Calculated properties

DFT-PBEsol gives cubic nickel disilicide (NiSi₂) (space group Fm-3m) (fluorite lattice, pulled along [111], free to deform laterally and in shear) (remark: not checked against measurements; in r2SCAN an instability sets in before the peak) an engineering tensile strain at the peak stress of 26.2 %.
RPBE gives Mo3Si (space group Pm-3n) (Cr3Si-type structure, in tension along [111], other stresses relaxed) (remark: not checked against measurements) an engineering tensile strain at the peak stress of 20 %.
RPBE gives an ordered alloy with Te on 1 of 8 N sites in AlN (space group P63mc) (wurtzite structure, neutral Al8N7Te cell of symmetry P3m1, in tension along [0001], other stresses relaxed) (remark: not checked against measurements; the structure may change to another form before the highest stress; earlier instabilities weren't tested) an engineering tensile strain at the peak stress of 18.4 % and a change in the ideal tensile strength from the pure host's of -42.9 %.
DFT-PBEsol gives cubic yttrium oxide (Y₂O₃) (space group Ia-3) (cubic bixbyite, relaxed uniaxial tension in the [100] direction) (remark: not checked against measurements; the structure may change to another form before the highest stress; in r2SCAN an instability sets in before the peak) an engineering tensile strain at the peak stress of 22.2 %.